DFT results

Cu3Cr8GeS16 in R3m by r²SCAN => volume dependence of the magnetic moment, ∂ln m/∂ln V 0.50, inverse volume compressibility 94.9 GPa
MnCo3As4 in P2/m by r²SCAN => volume dependence of the magnetic moment, ∂ln m/∂ln V 2.05, inverse volume compressibility 109 GPa